Relaxed structures from a DFT study of C on O's site next to interstitial Cu in Al2O3 (R-3c)

They can include metastable forms and reference structures, such as a clean host or a free molecule. Learned potentials proposed many of the starting structures, and made any amorphous part.

A periodic cell (Al76CCuO113, net moment 1 μB), relaxed in DD-r2SCAN (32.2% exact exchange):
191
Lattice="4.7188 10.8976 -4.2966 7.0782 -9.5354 -4.2966 -11.797 -1.3622 -4.2966" pbc="T T T"
O -0.72 -1.464 -11.821
O -0.923 1.371 -11.798
O 1.655 0.087 -11.747
Al -0.015 -0.001 -10.966
Al 0 -2.725 -10.505
Al -2.36 1.369 -10.502
Al 2.36 1.362 -10.383
O -1.647 -5.332 -9.665
O -3.813 -4.072 -9.651
O 0.913 -4.089 -9.669
O -1.635 -2.829 -9.669
O 3.079 -2.835 -9.674
O -3.994 -1.251 -9.669
O 0.713 -1.257 -9.667
O 5.443 -1.256 -9.669
O -1.451 -0.002 -9.667
O 5.454 1.245 -9.676
O -3.99 1.254 -9.668
O -1.644 2.842 -9.665
O -3.803 4.09 -9.665
O 0.911 4.098 -9.66
O -1.643 5.346 -9.659
O 3.282 -0.014 -9.649
O 0.71 1.25 -9.644
O 3.088 2.845 -9.647
Al -4.733 -5.43 -8.812
Al -0.011 -5.449 -8.839
Al -2.362 -1.366 -8.832
Al 2.352 -1.379 -8.835
Al 7.084 -1.369 -8.828
Al -4.712 2.725 -8.831
Al -0.015 2.739 -8.829
Al 4.739 2.724 -8.846
Al -2.358 6.814 -8.827
Al -2.363 -4.092 -8.358
Al 2.351 -4.092 -8.355
Al -4.709 0 -8.361
Al -0.018 -0.001 -8.352
Al 4.735 -0.021 -8.361
Al 9.434 0.002 -8.355
Al -2.361 4.093 -8.351
Al 2.368 4.104 -8.353
Al -4.741 -8.147 -8.35
Al -4.727 8.158 -8.346
O 1.641 -0.126 -7.56
O 4.02 1.462 -7.574
O 1.437 2.734 -7.559
O -0.905 -9.521 -7.456
O -5.462 -6.69 -7.494
O -0.723 -6.697 -7.504
O 1.442 -5.451 -7.52
O -3.279 -5.435 -7.498
O -5.452 -4.191 -7.512
O -0.725 -4.196 -7.523
O 3.972 -4.186 -7.511
O -3.076 -2.615 -7.519
O 1.63 -2.619 -7.523
O 6.353 -2.61 -7.519
O -5.61 -1.375 -7.524
O -0.917 -1.363 -7.519
O 3.805 -1.372 -7.522
O 8.523 -1.346 -7.514
O -3.08 -0.112 -7.521
O 6.359 -0.113 -7.52
O -5.41 1.478 -7.521
O -0.739 1.48 -7.534
O 8.715 1.475 -7.519
O -3.263 2.731 -7.513
O 6.178 2.72 -7.531
O -5.419 3.985 -7.524
O -0.729 3.982 -7.52
O 4.019 3.984 -7.546
O 8.712 3.981 -7.519
O -7.791 5.576 -7.52
O -3.085 5.568 -7.521
O 1.638 5.564 -7.522
O -5.631 6.81 -7.517
O -0.918 6.814 -7.52
O -3.086 8.071 -7.525
O -3.109 -8.282 -7.442
Al 2.374 1.366 -6.829
Al -7.087 -6.806 -6.675
Al -2.364 -6.79 -6.667
Al 2.359 -6.81 -6.684
Al -4.703 -2.734 -6.684
Al -0.006 -2.729 -6.686
Al 4.718 -2.725 -6.684
Al 9.444 -2.704 -6.681
Al -7.034 1.415 -6.696
Al -2.357 1.361 -6.682
Al 7.088 1.356 -6.686
Al 4.718 5.445 -6.684
Al -4.717 5.451 -6.68
Al 0.001 5.452 -6.678
Al -2.347 9.527 -6.672
Al 2.365 -9.536 -6.209
Al -4.727 -5.448 -6.198
Al 0.001 -5.449 -6.212
Al 4.705 -5.435 -6.204
Al -7.023 -1.367 -6.219
Al -2.363 -1.366 -6.211
Al 2.352 -1.371 -6.219
Al 7.078 -1.364 -6.207
Al -4.699 2.735 -6.206
Al -0.004 2.736 -6.208
Al 4.754 2.733 -6.244
Al -9.513 2.75 -6.231
Al -2.358 6.806 -6.206
Al 2.361 6.798 -6.199
Al 7.076 6.797 -6.208
O 0.881 1.292 -5.504
O 3.107 2.619 -5.524
O 3.084 -8.063 -5.372
O 0.921 -6.812 -5.379
O 5.621 -6.814 -5.376
O -1.636 -5.553 -5.37
O 3.079 -5.556 -5.368
O -8.717 -3.967 -5.376
O -4 -3.974 -5.368
O 0.719 -3.982 -5.374
O 5.426 -3.965 -5.36
O -6.163 -2.727 -5.371
O -1.452 -2.73 -5.374
O 3.263 -2.716 -5.362
O -3.998 -1.475 -5.373
O 0.713 -1.484 -5.383
O 5.437 -1.468 -5.371
O -6.353 0.116 -5.369
O -1.65 0.102 -5.376
O 3.096 0.113 -5.423
O -3.804 1.362 -5.369
O 5.644 1.363 -5.387
O -6.335 2.618 -5.362
O -1.631 2.611 -5.358
O -3.991 4.203 -5.368
O 0.721 4.219 -5.399
O 5.463 4.198 -5.388
O 3.285 5.442 -5.374
O -1.452 5.454 -5.372
O 0.72 6.71 -5.379
O 5.446 6.705 -5.37
O 3.079 8.278 -5.368
O 0.907 9.53 -5.373
O 7.766 -5.536 -5.288
O -8.7 -1.435 -5.349
O -8.515 1.393 -5.268
Al 4.727 0.006 -4.55
Al 4.714 -8.174 -4.53
Al -2.364 -4.085 -4.531
Al 2.353 -4.089 -4.535
Al -4.718 -0.003 -4.535
Al -0.025 -0.016 -4.542
Al -2.359 4.096 -4.528
Al 2.387 4.058 -4.513
Al 4.712 8.171 -4.531
Al 2.31 1.423 -4.377
Al -9.451 0.016 -4.264
Al 2.365 -6.808 -4.062
Al -4.72 -2.727 -4.058
Al -0.011 -2.737 -4.065
Al 4.711 -2.719 -4.059
Al -2.376 1.356 -4.057
Al 0.016 5.445 -4.058
Al 4.737 5.465 -4.062
Al -7.063 1.372 -4.045
O 1.424 -0.09 -3.271
O 4.083 1.269 -3.262
O 1.639 -5.343 -3.224
O -0.916 -4.092 -3.223
O 3.799 -4.079 -3.216
O 1.625 -2.86 -3.226
O -3.088 -2.841 -3.225
O -5.447 -1.256 -3.229
O -0.744 -1.281 -3.219
O 3.991 -1.238 -3.218
O -3.287 -0.011 -3.224
O -0.773 1.195 -3.201
O -5.438 1.25 -3.22
O -3.091 2.835 -3.223
C 1.63 2.791 -3.239
O -0.966 4.127 -3.216
O 3.892 4.132 -3.217
O 1.635 5.419 -3.226
Al -2.378 -1.378 -2.387
Al 2.35 -1.418 -2.406
Al -0.063 2.739 -2.432
Cu 2.359 1.403 -2.186
Al -0.046 -0.031 -1.904
O 0.921 -1.365 -1.071
O -1.658 -0.123 -1.064
O 0.696 1.396 -0.95

A periodic cell (Al76CCuO113, charge -1), relaxed in DD-r2SCAN (32.2% exact exchange):
191
Lattice="4.7188 10.8976 -4.2966 7.0782 -9.5354 -4.2966 -11.797 -1.3622 -4.2966" pbc="T T T"
O -0.72 -1.46 -11.817
O -0.937 1.375 -11.782
O 1.667 0.085 -11.739
Al -0.009 0.005 -10.971
Al 0.003 -2.722 -10.505
Al -2.359 1.367 -10.501
Al 2.361 1.36 -10.406
O -1.65 -5.334 -9.667
O 0.912 -4.088 -9.669
O -1.633 -2.828 -9.669
O 3.076 -2.832 -9.674
O -3.989 -1.251 -9.669
O 0.714 -1.256 -9.664
O 5.442 -1.253 -9.669
O -1.45 -0.002 -9.663
O 5.456 1.247 -9.674
O -3.987 1.254 -9.666
O -1.645 2.841 -9.663
O -3.803 4.086 -9.666
O 0.912 4.095 -9.662
O -1.642 5.345 -9.664
O -3.814 -4.068 -9.646
O 3.283 -0.011 -9.647
O 0.713 1.251 -9.645
O 3.088 2.843 -9.65
Al -0.014 -5.455 -8.844
Al -4.73 -5.438 -8.816
Al -2.36 -1.366 -8.829
Al 2.353 -1.374 -8.832
Al 7.082 -1.365 -8.827
Al -4.715 2.722 -8.827
Al -0.013 2.739 -8.823
Al 4.735 2.724 -8.845
Al -2.358 6.815 -8.833
Al -4.733 -8.161 -8.363
Al -2.362 -4.095 -8.361
Al 2.345 -4.089 -8.356
Al -4.712 0 -8.354
Al -0.013 0.001 -8.352
Al 4.732 -0.017 -8.36
Al 9.434 0.005 -8.354
Al -2.363 4.091 -8.354
Al 2.368 4.102 -8.355
Al -4.722 8.162 -8.351
O 1.644 -0.123 -7.556
O 4.019 1.463 -7.572
O 1.44 2.734 -7.555
O 4.02 3.987 -7.551
O -0.896 -9.528 -7.456
O -3.094 -8.287 -7.451
O -5.458 -6.698 -7.496
O -0.714 -6.691 -7.494
O -3.276 -5.438 -7.498
O 1.443 -5.447 -7.518
O -5.449 -4.198 -7.514
O -0.724 -4.194 -7.525
O 3.958 -4.179 -7.51
O -3.071 -2.617 -7.517
O 1.629 -2.616 -7.524
O 6.35 -2.605 -7.522
O -5.592 -1.387 -7.528
O -0.915 -1.362 -7.519
O 3.805 -1.37 -7.521
O 8.523 -1.336 -7.51
O -3.077 -0.11 -7.518
O 6.357 -0.111 -7.521
O -5.415 1.478 -7.516
O -0.735 1.48 -7.53
O 8.711 1.476 -7.519
O -3.262 2.729 -7.512
O 6.179 2.72 -7.532
O -5.417 3.987 -7.527
O -0.734 3.982 -7.53
O 8.708 3.982 -7.519
O -7.787 5.58 -7.519
O -3.086 5.566 -7.523
O 1.638 5.57 -7.533
O -5.628 6.811 -7.514
O -0.92 6.816 -7.528
O -3.082 8.064 -7.518
Al 2.374 1.367 -6.797
Al -7.083 -6.81 -6.677
Al -2.36 -6.797 -6.673
Al 2.359 -6.808 -6.685
Al -4.704 -2.736 -6.685
Al -0.005 -2.728 -6.684
Al 4.717 -2.724 -6.685
Al 9.446 -2.703 -6.68
Al -7.069 1.394 -6.689
Al -2.351 1.363 -6.679
Al 7.088 1.356 -6.682
Al -4.716 5.449 -6.682
Al 4.716 5.446 -6.683
Al -0.006 5.458 -6.691
Al -2.347 9.527 -6.672
Al -9.507 2.715 -6.252
Al 2.364 -9.534 -6.21
Al -4.725 -5.452 -6.203
Al 0.001 -5.449 -6.214
Al 4.701 -5.433 -6.205
Al -7.045 -1.357 -6.223
Al -2.358 -1.364 -6.209
Al 2.353 -1.364 -6.212
Al 7.079 -1.364 -6.207
Al -4.706 2.729 -6.208
Al 0.011 2.738 -6.191
Al 4.758 2.731 -6.243
Al -2.363 6.81 -6.21
Al 2.356 6.801 -6.202
Al 7.075 6.795 -6.208
O 0.902 1.292 -5.498
O 3.122 2.624 -5.528
O 3.085 -8.061 -5.372
O 0.922 -6.812 -5.378
O 5.614 -6.808 -5.384
O -1.636 -5.554 -5.371
O 3.076 -5.555 -5.369
O -8.716 -3.982 -5.374
O -4 -3.976 -5.372
O 0.719 -3.984 -5.373
O 5.424 -3.964 -5.361
O -6.161 -2.725 -5.374
O -1.452 -2.732 -5.376
O 3.261 -2.716 -5.362
O -3.991 -1.476 -5.37
O 0.709 -1.492 -5.39
O 5.439 -1.469 -5.373
O -6.34 0.108 -5.365
O -1.641 0.104 -5.375
O 3.103 0.115 -5.415
O -3.798 1.361 -5.369
O 5.655 1.361 -5.394
O -6.321 2.623 -5.355
O -1.627 2.617 -5.356
O -3.993 4.204 -5.372
O 5.465 4.198 -5.391
O 0.706 4.26 -5.445
O 3.282 5.445 -5.381
O -1.464 5.465 -5.378
O 0.712 6.727 -5.39
O 5.445 6.701 -5.37
O 3.075 8.276 -5.364
O 0.904 9.533 -5.373
O 7.766 -5.538 -5.289
O -8.692 -1.471 -5.338
O -8.468 1.408 -5.244
Al 4.719 -8.17 -4.533
Al -2.364 -4.085 -4.532
Al 2.351 -4.088 -4.533
Al -4.715 -0.004 -4.537
Al -0.004 -0.012 -4.535
Al 4.734 0.006 -4.543
Al -2.365 4.104 -4.532
Al 2.355 4.072 -4.529
Al 4.713 8.169 -4.53
Al -9.427 0.006 -4.306
Al 2.358 1.453 -4.321
Al 2.364 -6.809 -4.063
Al -4.721 -2.725 -4.064
Al -0.01 -2.731 -4.06
Al 4.713 -2.722 -4.059
Al -2.371 1.355 -4.055
Al 0.019 5.447 -4.063
Al 4.733 5.46 -4.06
Al -7.058 1.374 -4.045
O 1.394 -0.158 -3.28
O 4.126 1.244 -3.272
C 1.596 2.862 -3.299
O 1.638 -5.347 -3.224
O -0.916 -4.09 -3.224
O 3.801 -4.086 -3.219
O 1.628 -2.87 -3.222
O -3.091 -2.84 -3.227
O -5.444 -1.257 -3.226
O -0.764 -1.29 -3.219
O 3.996 -1.253 -3.218
O -3.288 -0.009 -3.224
O -0.774 1.194 -3.199
O -5.434 1.251 -3.216
O -3.096 2.836 -3.227
O 3.901 4.138 -3.212
O -0.995 4.153 -3.221
O 1.634 5.462 -3.241
Al -0.058 2.768 -2.482
Al -2.381 -1.377 -2.385
Al 2.353 -1.409 -2.4
Cu 2.182 1.447 -2.181
Al -0.039 -0.031 -1.899
O 0.917 -1.378 -1.062
O -1.665 -0.127 -1.064
O 0.643 1.356 -0.872

A periodic cell (Al76CCuO113, charge +1, net moment 2 μB), relaxed in r2SCAN:
191
Lattice="4.7594 10.9914 -4.332 7.1392 -9.6175 -4.332 -11.8986 -1.3739 -4.332" pbc="T T T"
O 1.595 0.098 -11.988
O -0.742 -1.497 -11.918
O -0.937 1.37 -11.937
Al -0.048 -0.02 -11.098
Al 2.287 1.407 -10.94
Al -0.002 -2.756 -10.588
Al -2.39 1.381 -10.595
O 3.118 -2.888 -9.75
O 3.301 -0.104 -9.801
O -1.477 -0.008 -9.754
O 0.657 1.282 -9.817
C 3.13 2.777 -9.8
O -1.665 2.865 -9.751
O -1.655 -5.379 -9.747
O -3.837 -4.118 -9.746
O 0.924 -4.119 -9.74
O -1.651 -2.858 -9.746
O -4.033 -1.265 -9.743
O 0.725 -1.254 -9.746
O 5.502 -1.276 -9.741
O 5.486 1.244 -9.719
O -4.027 1.264 -9.742
O -3.835 4.127 -9.741
O 0.919 4.122 -9.744
O -1.646 5.386 -9.746
Al -4.762 -5.49 -8.913
Al -0.002 -5.493 -8.906
Al -2.395 -1.386 -8.906
Al 2.378 -1.45 -8.923
Al 7.158 -1.388 -8.907
Al -4.746 2.752 -8.893
Al -0.037 2.783 -8.918
Al 4.848 2.795 -8.854
Al -2.376 6.869 -8.908
Cu 2.483 1.359 -8.746
Al -4.814 -8.232 -8.474
Al -2.379 -4.121 -8.422
Al 2.38 -4.145 -8.418
Al -4.755 0.004 -8.411
Al -0.053 -0.012 -8.437
Al 4.82 -0.043 -8.405
Al 9.51 -0.006 -8.429
Al -2.388 4.131 -8.421
Al 2.435 4.188 -8.395
Al -4.763 8.225 -8.442
O -0.936 -9.653 -7.665
O -3.153 -8.336 -7.745
O -5.495 -6.757 -7.588
O -0.73 -6.749 -7.605
O -3.306 -5.496 -7.587
O 1.456 -5.496 -7.575
O -5.486 -4.232 -7.582
O -0.729 -4.229 -7.58
O 4.028 -4.231 -7.58
O -3.108 -2.637 -7.58
O 1.652 -2.625 -7.586
O 6.41 -2.638 -7.581
O -5.675 -1.376 -7.575
O -0.925 -1.376 -7.583
O 3.828 -1.374 -7.576
O 8.601 -1.379 -7.583
O -3.105 -0.11 -7.58
O 1.643 -0.055 -7.579
O 6.434 -0.119 -7.568
O -5.48 1.489 -7.574
O -0.718 1.494 -7.588
O 8.787 1.482 -7.582
O -3.296 2.75 -7.578
O 6.239 2.758 -7.563
O -5.482 4.014 -7.57
O -0.724 4.011 -7.582
O 8.795 4.015 -7.578
O -7.864 5.608 -7.575
O -3.107 5.608 -7.581
O 1.655 5.622 -7.572
O -5.681 6.873 -7.574
O -0.92 6.87 -7.58
O -3.112 8.13 -7.591
O 4.081 1.425 -7.455
O 1.488 2.769 -7.525
O 4.06 4.021 -7.51
Al -2.398 -6.882 -6.783
Al -7.138 -6.862 -6.739
Al 2.379 -6.869 -6.734
Al -4.755 -2.751 -6.737
Al 4.765 -2.755 -6.735
Al -0.005 -2.748 -6.738
Al 9.521 -2.743 -6.739
Al -7.127 1.391 -6.74
Al -2.381 1.375 -6.739
Al 7.152 1.37 -6.724
Al -4.757 5.493 -6.739
Al 0.004 5.502 -6.737
Al 4.775 5.518 -6.714
Al -2.381 9.613 -6.75
Al 2.391 1.392 -6.475
Al 2.375 -9.622 -6.253
Al -4.758 -5.49 -6.261
Al -0.004 -5.494 -6.254
Al 4.752 -5.49 -6.261
Al -7.121 -1.377 -6.252
Al -2.385 -1.37 -6.255
Al 7.142 -1.378 -6.253
Al -9.533 2.77 -6.258
Al -2.371 6.862 -6.262
Al 2.386 6.872 -6.253
Al 7.146 6.869 -6.253
Al 2.392 -1.393 -6.241
Al -4.756 2.749 -6.249
Al -0.018 2.759 -6.244
Al 4.789 2.77 -6.206
O -8.795 -1.496 -5.451
O -8.593 1.387 -5.455
O 3.103 -8.135 -5.412
O 5.662 -6.873 -5.429
O 0.955 -6.837 -5.399
O -1.646 -5.579 -5.405
O 3.12 -5.599 -5.409
O 7.84 -5.594 -5.446
O -8.788 -4.012 -5.417
O -4.03 -4.008 -5.416
O 0.732 -4 -5.418
O 5.487 -4.007 -5.418
O 3.305 -2.751 -5.413
O -6.215 -2.748 -5.411
O -1.454 -2.736 -5.415
O -4.032 -1.484 -5.413
O 0.734 -1.47 -5.428
O 5.487 -1.483 -5.418
O -6.406 0.116 -5.415
O -1.651 0.115 -5.425
O 3.093 0.093 -5.355
O -3.839 1.373 -5.411
O 0.912 1.394 -5.367
O 5.692 1.378 -5.388
O -6.407 2.639 -5.414
O -1.657 2.637 -5.419
O -4.03 4.227 -5.41
O 0.734 4.232 -5.411
O 5.507 4.245 -5.386
O -1.454 5.491 -5.419
O 3.307 5.505 -5.403
O 0.734 6.753 -5.416
O 5.496 6.763 -5.408
O 3.106 8.355 -5.417
O 0.919 9.612 -5.416
O 3.134 2.641 -5.343
Al -9.54 0.008 -4.748
Al 4.747 -8.256 -4.581
Al -2.381 -4.098 -4.575
Al 2.38 -4.119 -4.571
Al -4.761 0 -4.571
Al -0.016 -0.004 -4.569
Al 4.775 -0.007 -4.556
Al -2.382 4.122 -4.575
Al 2.383 4.145 -4.557
Al 4.754 8.241 -4.575
Al 2.406 -6.845 -4.083
Al 0.002 -2.751 -4.091
Al 4.764 -2.751 -4.087
Al -4.762 -2.746 -4.09
Al -7.136 1.378 -4.1
Al -2.394 1.374 -4.092
Al -0.005 5.496 -4.091
Al 4.769 5.5 -4.075
Al 2.38 1.374 -3.971
O -3.111 -2.856 -3.252
O 1.652 -2.858 -3.256
O -0.735 -1.266 -3.257
O -0.746 1.257 -3.264
O -0.933 4.122 -3.262
O 1.648 5.391 -3.25
O 1.659 -5.376 -3.238
O -0.917 -4.116 -3.242
O 3.84 -4.117 -3.245
O -5.494 -1.263 -3.245
O 4.039 -1.267 -3.248
O -3.31 -0.001 -3.249
O 1.448 -0.011 -3.236
O -5.502 1.26 -3.235
O 4.042 1.262 -3.225
O -3.116 2.86 -3.25
O 1.644 2.87 -3.233
O 3.838 4.135 -3.243
Al -2.389 -1.376 -2.412
Al 2.383 -1.389 -2.417
Al -0.023 2.748 -2.433
Al -0.021 -0.023 -1.936
O 0.916 -1.388 -1.093
O -1.66 -0.119 -1.089
O 0.698 1.478 -1.147

A periodic cell (Al76CCuO113, net moment 1 μB), relaxed in r2SCAN:
191
Lattice="4.7594 10.9914 -4.332 7.1392 -9.6175 -4.332 -11.8986 -1.3739 -4.332" pbc="T T T"
O -0.727 -1.476 -11.918
O -0.933 1.383 -11.893
O 1.667 0.089 -11.848
Al -0.015 -0.001 -11.059
Al 0.001 -2.748 -10.589
Al -2.381 1.381 -10.586
Al 2.38 1.373 -10.471
O 3.107 -2.859 -9.753
O 5.5 1.256 -9.757
O -1.661 -5.375 -9.745
O -3.845 -4.106 -9.73
O 0.922 -4.123 -9.748
O -1.649 -2.852 -9.749
O -4.028 -1.262 -9.749
O 0.72 -1.268 -9.747
O 5.49 -1.267 -9.749
O -1.463 -0.001 -9.746
O 3.31 -0.013 -9.731
O -4.024 1.264 -9.748
O 0.717 1.261 -9.724
O -1.658 2.867 -9.743
O 3.114 2.869 -9.728
O -3.836 4.125 -9.744
O 0.919 4.133 -9.74
O -1.657 5.392 -9.737
Al -4.774 -5.476 -8.886
Al -0.01 -5.495 -8.914
Al -2.382 -1.377 -8.906
Al 2.373 -1.39 -8.91
Al 7.145 -1.381 -8.903
Al -4.752 2.748 -8.905
Al 4.779 2.747 -8.922
Al -0.014 2.762 -8.903
Al -2.379 6.873 -8.902
Al -4.785 -8.217 -8.412
Al -2.383 -4.126 -8.425
Al 2.373 -4.127 -8.421
Al -4.749 0 -8.428
Al -0.017 -0.001 -8.419
Al 4.776 -0.021 -8.429
Al 9.515 0.002 -8.422
Al -2.38 4.129 -8.416
Al 2.389 4.139 -8.42
Al -4.768 8.227 -8.414
O -0.729 -6.754 -7.567
O -5.509 -6.747 -7.554
O -3.307 -5.482 -7.56
O 1.455 -5.497 -7.582
O -5.499 -4.227 -7.574
O -0.731 -4.232 -7.585
O 4.009 -4.223 -7.573
O -3.102 -2.638 -7.58
O 1.645 -2.641 -7.585
O 6.408 -2.633 -7.581
O -5.657 -1.387 -7.586
O -0.924 -1.375 -7.581
O 3.837 -1.383 -7.584
O 8.596 -1.356 -7.576
O -3.106 -0.113 -7.583
O 1.655 -0.126 -7.621
O 6.413 -0.114 -7.583
O -5.456 1.492 -7.583
O -0.744 1.492 -7.595
O 4.055 1.474 -7.636
O 8.789 1.488 -7.582
O 6.231 2.743 -7.593
O -3.29 2.754 -7.574
O 1.45 2.757 -7.62
O -5.465 4.02 -7.586
O -0.733 4.016 -7.58
O 4.053 4.018 -7.608
O 8.786 4.015 -7.579
O -7.858 5.625 -7.581
O -3.111 5.615 -7.582
O 1.652 5.61 -7.582
O -5.679 6.869 -7.578
O -0.925 6.872 -7.581
O -3.112 8.14 -7.587
O -0.915 -9.604 -7.524
O -3.135 -8.353 -7.508
Al 2.395 1.378 -6.886
Al -7.095 1.429 -6.753
Al -7.149 -6.865 -6.731
Al 2.379 -6.868 -6.741
Al -2.384 -6.849 -6.726
Al -4.744 -2.757 -6.741
Al -0.006 -2.752 -6.743
Al 4.759 -2.748 -6.741
Al 9.526 -2.723 -6.738
Al -2.377 1.372 -6.739
Al 7.149 1.368 -6.743
Al -4.756 5.498 -6.737
Al 0.002 5.499 -6.734
Al 4.759 5.492 -6.741
Al -2.369 9.61 -6.731
Al 2.384 -9.618 -6.259
Al 0.001 -5.496 -6.261
Al 4.746 -5.481 -6.252
Al -7.086 -1.377 -6.269
Al -2.384 -1.378 -6.26
Al 2.372 -1.384 -6.268
Al 7.139 -1.376 -6.256
Al -9.598 2.781 -6.281
Al -4.738 2.759 -6.255
Al -0.005 2.758 -6.257
Al 4.796 2.755 -6.292
Al -2.378 6.864 -6.255
Al 7.137 6.856 -6.257
Al -4.768 -5.495 -6.246
Al 2.382 6.857 -6.249
O 3.135 2.639 -5.566
O 3.123 0.112 -5.466
O 0.889 1.306 -5.543
O 3.11 -8.132 -5.416
O 0.929 -6.87 -5.424
O 5.666 -6.871 -5.417
O -1.65 -5.602 -5.414
O 3.105 -5.604 -5.412
O -8.792 -4.004 -5.42
O -4.035 -4.009 -5.412
O 0.725 -4.017 -5.417
O 5.473 -3.999 -5.404
O -1.464 -2.754 -5.419
O -6.216 -2.75 -5.415
O 3.291 -2.74 -5.407
O -8.774 -1.457 -5.395
O -4.032 -1.488 -5.417
O 0.718 -1.498 -5.429
O 5.484 -1.481 -5.416
O -6.408 0.119 -5.413
O -1.664 0.103 -5.42
O -3.836 1.374 -5.413
O 5.694 1.374 -5.433
O -6.388 2.643 -5.407
O -1.645 2.633 -5.403
O -4.024 4.239 -5.412
O 5.51 4.234 -5.432
O 0.73 4.25 -5.437
O -1.463 5.5 -5.416
O 3.314 5.49 -5.418
O 0.726 6.766 -5.423
O 5.493 6.763 -5.414
O 3.104 8.349 -5.412
O 0.914 9.612 -5.418
O 7.832 -5.584 -5.331
O -8.587 1.42 -5.317
Al 4.753 -8.245 -4.569
Al -2.385 -4.12 -4.57
Al 2.373 -4.124 -4.574
Al -4.758 -0.003 -4.574
Al -0.026 -0.019 -4.581
Al 4.77 0.005 -4.59
Al -2.378 4.129 -4.567
Al 2.415 4.095 -4.552
Al 4.752 8.242 -4.57
Al 2.331 1.43 -4.406
Al -9.536 0.013 -4.31
Al 2.385 -6.867 -4.093
Al -4.761 -2.751 -4.09
Al -0.011 -2.761 -4.096
Al 4.752 -2.743 -4.091
Al -7.123 1.385 -4.078
Al -2.396 1.367 -4.087
Al 0.016 5.491 -4.087
Al 4.78 5.513 -4.093
O 1.653 -5.389 -3.25
O -3.116 -2.866 -3.251
O 1.64 -2.885 -3.252
O -5.495 -1.266 -3.256
O 1.427 -0.102 -3.3
O -3.316 -0.011 -3.25
O 4.129 1.282 -3.292
C 1.64 2.824 -3.27
O 1.65 5.469 -3.251
O -0.924 -4.128 -3.249
O 3.831 -4.115 -3.243
O -0.755 -1.294 -3.247
O 4.026 -1.249 -3.246
O -0.779 1.206 -3.228
O -5.485 1.262 -3.246
O -3.117 2.859 -3.249
O -0.97 4.158 -3.241
O 3.924 4.167 -3.247
Al -2.4 -1.391 -2.409
Al 2.371 -1.427 -2.427
Al -0.063 2.756 -2.441
Cu 2.378 1.429 -2.205
Al -0.046 -0.034 -1.919
O 0.928 -1.379 -1.078
O -1.673 -0.125 -1.073
O 0.685 1.41 -0.956
